Simulation summary

M-Nb2O5 by r²SCAN -> high-frequency dielectric constant ε_∞ 4.80, lowest optic-mode frequency ω_opt,min -84 cm⁻¹, maximum zone-center phonon frequency with LO-TO splitting 1017 cm⁻¹, greatest of the three principal refractive indices 2.27, maximum principal-axis Born charge Z* for Nb 10.25 e
CuSeCN (P63mc) by r²SCAN -> high-frequency dielectric constant ε_∞ 4.55, lowest optical phonon frequency ω_opt(Γ) 20 cm⁻¹, maximum zone-center phonon frequency with LO-TO splitting 2194 cm⁻¹, 1/ε_∞ − 1/ε_0 0.0352